Task: estimate the r²SCAN result for Hf₂ZrSn (P4/mmm).
Answer: electrons per atom (filled shells, Hf 5d) 3.0, band centre from the Fermi level (filled shells, Hf 5d) -1.76 eV, electrons per atom (filled shells, Zr 4d) 3.2, band centre from the Fermi level (filled shells, Zr 4d) -1.69 eV, electrons per atom (filled shells, Sn 5s) 1.2 and band centre from the Fermi level (filled shells, Sn 5s) -8.45 eV

Task: estimate the r²SCAN result for CoGe₂ (Pnnm).
Answer: mean Bader basin volume (Co) 12.5 Å³ and mean Bader basin volume (Ge) 16.9 Å³

Task: estimate the r²SCAN result for Ta4CoZn (P4/mcc).
Answer: field gradient Vzz (Ta) 12.1 ×10²¹ V/m², field gradient's asymmetry (Ta) 0.13, quadrupole coupling size (Ta) 926 MHz, highest NQR line (Ta) 198 MHz, field gradient Vzz (Co) 1.31 ×10²¹ V/m² and field gradient's asymmetry (Co) 0.00

Task: estimate the r²SCAN result for CaTi2IrO8 (Cmmm).
Answer: quadrupole coupling size (Ti) 24.3 MHz and highest NQR line (Ti) 4.75 MHz